Computed values

According to r2SCAN+rVV10, C16H15NO4S (P-1) has a conduction-band effective mass of 5.30 m₀.
According to r2SCAN+rVV10, Y(SH)2Cl (P2_1/m) has a conduction-band effective mass of 0.81 m₀.
At the r2SCAN+rVV10 level, Cs2Li2SiSe4 (P-1) shows a conduction-band effective mass of 0.49 m₀.
According to r2SCAN+rVV10, Be4(P2S6)3 (C2/m) has a conduction-band effective mass of 1.40 m₀.